Calculated properties

Compound; Symmetry; System; Theory; Remark; Result
NbRu4Al3; P4/mmm; -; PET-OMAD-S (machine-learned potential); -; enthalpy of formation -0.66 eV/atom
CrPSiO; Pmc21; up-up-down-down magnetic structure; optPBE-vdW; -; net spin moment 0.00 Bohr magnetons per atom
BaAgLiSe2; Cmme; -; DFT-r2SCAN; -; bulk modulus B_0 43 GPa
HfFe4Co; F-43m; -; PBEsol+DMFT; -; "largest persistent d-electron local moment in the paramagnet 1.324 Bohr magnetons; max. d-shell μ_inst 2.151 Bohr magnetons; quasiparticle mass enhancement factor m*/m_b 3.247"
CaCuAs; P-6m2; -; DFT-HSE06; -; V/N 20.5 Å^3/atom
CrPt2Ag; P4/mmm; -; DFT-HSE06; -; enthalpy of formation -0.31 eV/atom
Cr3C2 (chrome carbide); Cmcm; +1% (001) biaxial strain; DFT-HSE06; -; "electronic DOS in a window of about ±0.2 eV centered on the Fermi energy 0.410 states/eV per atom; energy difference ΔE with respect to the unstrained lattice 3.548 meV/atom; mean in-plane stress (negative in compression) 6.328 GPa"
Mn3Se4; Fd-3m; -; SevenNet-0 (machine-learned potential); not the ground state; "Voigt–Reuss–Hill shear modulus 20.29 GPa; Young's modulus (Voigt–Reuss–Hill average) 53.63 GPa; second-order elastic constant C11 70.02 GPa; second-order elastic constant C12 40.26 GPa; second-order elastic constant C44 24.97 GPa; Poisson's ratio from the Hill-averaged bulk and shear moduli 0.322"
Sn4H8N2S2; C2/c; -1% biaxial strain in the (001) plane; rVV10; -; V/N 16.1 Å^3/atom
CePt2Zn3; P6/mmm; -2% (0001) biaxial strain; DFT-PBEsol; -; perpendicular strain ε_⊥ along the (0001) normal 1.940 %
LiZrCoPb; P4222; -; HSE12; doubtful: it includes the strain energy of another functional's geometry; relative energy E_rel (reference: F-43m ordering) -71.62 meV/atom
Bi3SbSe2Te4; Pm; -1% (010) biaxial strain; r2SCAN50; -; calculated minimum direct band gap 2.081 eV
Au2CdSiTe4; I-42m; -; DFT-HSE06; -; "calculated minimum direct band gap 0.367 eV; hole effective mass (harmonic mean over directions) 0.098 m₀"
In2GaBP4; P1; -; DFT-r2SCAN; -; V/N 20.3 Å^3/atom
Fe3As2O8; P-1; -2% (001) biaxial strain; DFT-HSE06; -; "max. atomic spin moment m_s 3.535 Bohr magnetons; energy difference ΔE with respect to the unstrained lattice 5.321 meV/atom; mean in-plane stress (negative in compression) -3.180 GPa"
CsCl-type RhIn; Pm-3m; +3% (001) biaxial strain; DFT-r2SCAN; -; "electronic DOS in a window of about ±0.2 eV centered on the Fermi energy 0.514 states/eV per atom; mean Fermi speed 4.330 10⁵ m/s; energy difference ΔE with respect to the unstrained lattice 12.09 meV/atom; mean in-plane stress (negative in compression) 5.443 GPa"
Y3ScO6; R3; uniaxial strain ∥ [0001]: -0.8%; PET-OMAD-S (machine-learned potential); -; V/N 13.4 Å^3/atom
Mo4IrCoSi2; P-4m2; -; DFT-PBEsol; -; net spin moment 0.15 Bohr magnetons per atom
RuIrNi3Al5; P4mm; +1% (001) biaxial strain; rMS-RPBEl; -; electronic DOS in a window of about ±0.2 eV centered on the Fermi energy 0.403 states/eV per atom
LuZnSn2; P4/nmm; -; MS-PBEl; doubtful: it includes the strain energy of another functional's geometry; enthalpy of formation -0.43 eV/atom
CrIr3; Pm-3m; uniaxial strain ∥ [111]: -0.75%; DFT-HSE06; -; calculated electronic band gap 0.00 eV
CrNi6Sb; P4/mmm; -0.8% uniaxial strain along [110]; DFT-PBEsol; -; net spin moment 0.29 Bohr magnetons per atom
WMoS3Se; -; 2D sheet, uniaxially strained in-plane by +2%, normal to a shortest lattice vector; optB86b-vdW; doubtful; hole effective mass (harmonic mean over directions) 3.270 m₀
Ti7Ni6; R-3m; +1.5% (0001) biaxial strain; HISS; -; electronic DOS in a window of about ±0.4 eV centered on the Fermi energy 0.844 states/eV per atom